- HF on Si(100)-(2×1) with each dimer atom capped by a single Br, coverage 0.85 per nm², intact: rev-vdW-DF2//r²SCAN+rVV10 (remark: not checked against measurements) adsorption energy (negative if bound) -0.16 eV
- AlMe2Cl adsorbed on amorphous SiO2 with 4.1 OH per nm², coverage 0.69 per nm², intact: r²SCAN+rVV10 (remark: this method missed its lab check; one small patch, and a learned potential made the glass; counts from the monomer, though the vapour can be largely dimers; the surface is metastable, as it has a lower form) adsorption energy (negative if bound) -1.57 eV
- Ni/Si-terminated NiSi(111) with adsorbed cyclo-C(CH2CH3)(SiI3)CHCHCHCH: r²SCAN+rVV10//rev-vdW-DF2 (remark: the same calculation in rev-vdW-DF2 missed its lab check) adsorption energy (negative if bound) -2.14 eV, formation energy (against CH4(g), SiH4(g), HI(g) and H2(g)) 3.73 eV
- W(NtBu)2(NMe2)2 adsorbed on β-Si3N4(0001) with 6.0 F and 6.0 NH per nm², coverage 0.67 per nm², intact: ωB97M-V//r²SCAN+rVV10 (remark: not checked against measurements) adsorption energy (negative if bound) -0.84 eV
- CHF3(ads) on clean Mo(110), coverage 0.89 per nm², intact: r²SCAN+rVV10 (remark: this method missed its lab check) adsorption energy (negative if bound) -0.27 eV
- atomic Cl adsorbed on bare amorphous Al2O3, coverage 0.90 per nm²: RPBE-D3//r²SCAN+rVV10 (remark: not checked against measurements; one small patch, and a learned potential made the glass) adsorption energy (negative if bound) -1.66 eV, adsorption energy (against half a free Cl2 molecule) -0.37 eV
- O3 on Cl-precovered Rh(111) (6.0 Cl/nm²), 1.01 nm² cell: RPBE//rev-vdW-DF2 (remark: the same calculation in rev-vdW-DF2 missed its lab check on clean surfaces; an adsorbed state may be short-lived; it may split as it lands) adsorption energy (negative if bound) -1.16 eV
- Mo(NMe2)4 adsorbed on diamond(100)-(2×1), with one H on each dimer atom, coverage 0.99 per nm², intact: r²SCAN+rVV10 (remark: not checked against measurements) adsorption energy (negative if bound) -0.63 eV